At the PBEsol level, the band of the O-H stretch of OH bonded to Si (one mode per cell) at the reacting site before the step O-SiMe3* + MoO2Cl2 → O-MoO2Cl* + SiMe3Cl (earlier: SiMe3(NMe2) binds at O-H and loses NMe2 as HNMe2) on OH-terminated α-cristobalite SiO2(101) with 4.9 single Si-OH groups per nm² (A_cell = 1.6 nm²) shows an average interatomic distance in the bonds that stretch of 0.975 Å.